Simulation summary

| crystal | symmetry | system | theory | work function [eV] |
|---|---|---|---|---|
| orthorhombic Er2Ni2In | Cmmm | (010) slab, Er-terminated, with Ni beneath | DFT (r2SCAN) | 2.9 |
| Ruddlesden–Popper Sr4V3O10 | - | (103) slab, Sr-terminated, with O and VO beneath | DFT (r2SCAN) | 2.6 |